Simulation summary

## bare monoclinic HfO2(001), surface Hf atom (bonded to 6 O, and to C of the adsorbate; 0.8 Å below the adsorbate-free surface's top heavy atom) beside reacted AlEt3 (split into C4H10Al (on Hf and O) and C2H5 (on Hf)), coverage 0.95 per nm²
HSE06 ΔSCF on r2SCAN+rVV10 geometries results
remark: its lab check passed, but had no case like this; the surface is metastable, as it has a lower form; its calibration, in a metal, may not carry over; other products may be lower; less sure for a transition metal in a compound
binding energy E_b of the hafnium 4f7/2 level with respect to the vacuum level of the surface without adsorbates (calibrated to one measured line): 22.14 eV